## monoclinic hafnium(IV) oxide [P2₁/c], In dopant on a Hf site (In_{Hf}), total spin moment of 2 μB in the +1 charge state and 1 μB in the 0 charge state
HISS results
remark: the same atoms are lower as another defect; such values missed their lab check
vertical optical emission energy, conduction band to defect, charge +1 before capture: 4.33 eV